First-principles data

Cd4BeSe5 (I-4), antisite Se on the Cd sublattice (Se_Cd), growth conditions giving the lowest defect formation energy; r2SCAN+rVV10 with HSE06 band edges (remark: further charges may be stable); defect formation energy at the valence band maximum (q = +2): 0.77 eV; defect formation energy at the valence band maximum (q = +1): 0.93 eV; defect formation energy at the valence band maximum (q = 0): 1.39 eV; defect formation energy at the valence band maximum (q = -1): 3.08 eV; defect formation energy at the valence band maximum (q = -2): 4.61 eV
Cu3TaTe4 (P-43m), Ta on Cu's site, in the growth that favours it most; r2SCAN+rVV10 with HSE06 band edges; defect formation energy at the valence band maximum (q = +2): 1.27 eV; defect formation energy at the valence band maximum (q = +1): 1.36 eV; defect formation energy at the valence band maximum (q = 0): 2.15 eV; defect formation energy at the valence band maximum (q = -1): 3.56 eV; defect formation energy at the valence band maximum (q = -2): 5.54 eV